Calculated properties

GaBN2 [P3m1, No. 156], neutral B vacancy (V_B), 36-atom supercell by TPSS (remark: doubtful: the moment doesn't fit the electron count, so bands are partly filled on this k-mesh) => M_tot per cell 2.316 μB, largest local spin magnetic moment μ_spin 0.369 μB
ZrHfN2 [C2/m, No. 12], C on the N site (C_N) (next to 3 Hf and 3 Zr), C doping level: 12.5% by r²SCAN+SOC => DOS within ~0.4 eV of EF 0.277 states/eV per atom
antifluorite SnMg2 [Fm-3m, No. 225] by DFT-LDA => DOS within ~0.2 eV of EF 0.093 states/eV per atom
RhMnP4 [P2/m, No. 10], neutral O in an interstitial position (O_i), 24-atom supercell by DFT-LDA (remark: doubtful) => DOS within ~0.4 eV of EF 0.348 states/eV per atom
MnCoP [Pnma], (010) surface, 6.8 Å film by DFT (PBEsol) => mean nearest-neighbor separation 2.220 Å, geometric slab thickness excluding atomic radii 5.226 Å, smallest interatomic separation 2.144 Å
NbTiGe2 [Cmmm, No. 65] by MACE-MPA-0 (machine-learned potential) (remark: without LO-TO splitting) => highest Γ-point phonon frequency 254 1/cm
Ba2P [R-3m, No. 166], (10-11) surface plane, 7.8 Å thin film by MS2 (remark: doubtful: it includes the strain energy of another functional's geometry) => surface energy 0.40 J m⁻²
alpha-cristobalite-like CO2, (1 0 1) surface plane, 9.9 Å thin film by DFT-LDA => EA 5.08 eV
Sn2Si3 [Cm], neutral Si vacancy (site 1 of 6), 30-atom cell by r2SCAN meta-GGA => DOS within ~0.4 eV of EF 0.200 states/eV per atom
Bi2Sb2SeS3Te2 [Pm, No. 6] by PET-MAD-S 1.6+D3(BJ) (machine-learned potential) => bulk modulus B0 35 GPa
PtNiAl2 [P21] by MACE-MPA-0 (machine-learned potential) => Hill-averaged shear modulus GH 72.60 GPa, Young's modulus E in the Hill approximation 191.1 GPa
TaBiSe4, two-dimensional structure by HSEsol (remark: doubtful: the step to a band edge, which was taken from another method's bands, may not hold here) => workfunction 5.50 eV
α-MgCl2, two-dimensional structure, 1-layer-thick film by GLLB-SC => hole effective mass (harmonic mean over directions) 1.062 m_e
SnSiO4 [Cmmm, No. 65], neutral Sn-on-Si antisite defect (Sn_Si), +1.5% biaxial strain in the (010) plane ({110} in the parent tetragonal cell), 24-atom supercell, referenced to the pure elements by DFT-LDA (remark: doubtful: it includes the strain energy of another functional's geometry) => formation energy E_f 3.06 eV
Ta2O5 [Pbam, No. 55], neutral Ta self-interstitial (Ta_i), 28-atom supercell by DFT (PBEsol) (remark: doubtful) => largest local spin magnetic moment μ_spin 0.464 μB
NiCoSi2As2 [R3m, No. 160], (11-20) surface plane, 8.2 Å thin film by DFT (PBE) => DOS within ~0.2 eV of EF 0.423 states/eV per atom